| Formula | System | Method | Remark | Bader charge of the reacting Al atom at the transition state [e] | Bader charge of the reacting O atom at the transition state [e] | Bader charge of the reacting Mo atom at the transition state [e] | Bader charge of the reacting Cl atom at the transition state [e] |
|---|---|---|---|---|---|---|---|
| amorphous Al2O3 with 7.2 OH/nm² | reaction [C2F3O2]* + MoO2Cl2 → Cl* + [C2F3O2]MoO2Cl* at a full inhibitor layer of CF3COOH (bound by CF3COOH + OH* → C2O2F3* + H2O; 3.6 per nm²), surface cell area 1.11 nm² | r²SCAN+rVV10 | one patch of a glass that a learned potential made; the slab has a lower form | 2.58 | -1.27 | 2.52 | -0.69 |